First-principles data

Crystal, Space group, System, Theory, Result
Zr2O, #194, -, DFT (r2SCAN), volume per atom 16.3 Å3/atom
Zn2SI2, #164, -, r2SCAN+rVV10, magnetic moment 0.00 Bohr magnetons per atom
LaNiGa3, #51, nonmagnetic calculation, DFT (r2SCAN), theoretical bandgap energy 0.00 eV
Cs2Rb2BaSrTh2O8, #12, -, DFT (r2SCAN), E_form -2.77 eV per atom